First-principles data

Within r²SCAN, TaB (space group I41/amd) is found to have a shear modulus of 216 GPa and a Young's modulus of 523 GPa.
The (110) surface of Nb3W (space group Fm-3m) was studied in r²SCAN, where its surface energy equals 2.50 J/m².
TaLaLiKO₅ (space group No. 129) was studied in r²SCAN, where its calculated band gap equals 3.91 eV.
the (001) Bi₂Ba₄Te surface (space group No. 122) was studied in r2SCAN+rVV10 (remark: may be polar), where its surface energy equals 0.64 J/m².
Within r2SCAN+rVV10, RuAsP₃ (space group No. 7) is found to have a shear modulus of 107 GPa and a Young's modulus of 259 GPa.
Mo₂NaO₄ (space group No. 2) was studied in r²SCAN, where its net magnetic moment equals 0.00 μB per atom.
Within HSE06, BaHgGeTe4 (space group Ama2) is found to have a calculated least direct gap of 1.14 eV and a calculated band gap with spin-orbit coupling of 0.90 eV.
GaInSe₂ (space group No. 187) was studied in r2SCAN+rVV10, where its density equals 5.27 g/cm³, its energy above competing phases equals 20 meV/atom and its cohesive energy equals 3.42 eV/atom.
BiYO₃ (space group No. 161) was studied in r²SCAN, where its net magnetic moment equals 0.00 μB per atom.
Within r²SCAN, Bi₂CaLi₂ (space group No. 164) is found to have a calculated band gap of 0.00 eV.
the (100) RhOs₃SrB₄ surface (space group No. 82) was studied in r²SCAN, where its surface energy equals 1.96 J/m².
Within r²SCAN, Hf₅B₂CTe₂ (space group No. 166) is found to have a net magnetic moment of 0.00 μB per atom.
Within r²SCAN, the (110) surface of HgAs2 (space group Pna21) is found to have a surface energy of 0.24 J/m².
Within PBEsol, Ir3Zn2Al (space group P-3m1) is found to have a shear modulus of 113 GPa and a Young's modulus of 294 GPa.
Ni2GaAl (space group Fm-3m) was studied in r²SCAN, where its net magnetic moment equals 0.00 μB per atom.
Within r²SCAN, the (11-20) Zn₂Nb surface (space group No. 194) is found to have a work function of 4.55 eV.